Simulation summary

When cubic Ca(111) on an orthorhombic W2C(010) substrate, coincidence cell 2 is calculated with r²SCAN+rVV10, the work of separation is 3.10 J/m² and the shortest distance across is 2.45 Å.
When rhombohedral RbIO3(11-20) on an orthorhombic Bi2S3(100) substrate is calculated with r²SCAN+rVV10, the work of separation is 0.282 J/m², the shortest distance across is 2.55 Å and the interface dipole is -0.280 eV.
When P63/mmc Mg(0001) on P4/mmm NbRu(110) is calculated with r²SCAN+rVV10, the work of separation is 2.76 J/m², the shortest distance across is 2.64 Å and the contact potential is -0.687 eV.
We ran r²SCAN+rVV10 on Ir(001) on MgGa2O4(001) (spinel structure) (remark: this method failed a lab check: a work of adhesion's change between two substrates) and found that its work of separation is 1.32 J/m², its work of adhesion (at most twice the metal's surface energy) is 1.32 J/m² and its contact angle is 129 degrees.
When cubic SrSe(100) on a cubic AlSb(100) substrate is calculated with r²SCAN+rVV10, the work of separation is 0.715 J/m², the shortest distance across is 2.53 Å and the interface dipole is -2.11 eV.
When R-3c Al2O3(0001) on R-3m Sb2Te2Se(0001) is calculated with r²SCAN+rVV10, the work of separation is 0.386 J/m², the shortest distance across is 3.01 Å and the interface dipole is 0.786 eV.
We ran r²SCAN+rVV10 on Fm-3m Rh(100) on Fm-3m BaO(100) (remark: this method failed a lab check: work of separation) and found that its work of separation is 1.36 J/m².
When cubic SrCl2(111) on a hexagonal CdSe(10-10) substrate is calculated with r²SCAN+rVV10, the work of separation is 0.277 J/m², the shortest distance across is 2.72 Å and the interface dipole is -0.396 eV.